Computed values

DFT (r2SCAN) predicts that an O atom (bonded to 1 In, 2 Ga and 1 Zn; 2.85 Å from the defect) at interstitial H (charge -1; as H on metal; nearest metals Zn at 1.6 Å, Zn at 1.7 Å, Ga at 2.5 Å, Ga at 2.8 Å and In at 3.5 Å) in InGaZnO₄ (amorphous) (remark: not checked against measurements; a learned potential made the glass; usually not the lowest form at this charge; includes a lasting rearrangement of the glass; without the cell's charged background, about 0.2 eV higher per unit of positive charge; with the core hole its sign may differ) has an initial-state oxygen 1s core-electron binding energy minus its mean value in the film without defects of 0.53 eV and an O 1s binding energy shift in the initial-state approximation, relative to the same atom without the defect of -0.07 eV.